Computed values

Ge dangling bond (backed by two Si and one Ge) with P in place of the Ge near the interface of SiO2 on relaxed Si0.5Ge0.5(001), within Si0.5Ge0.5, 0.9 Å from interface no. 1 by r2SCAN (remark: one site in one model; shallow levels aren't counted) → sole stable charge state within the Si0.5Ge0.5 band gap 0.00 e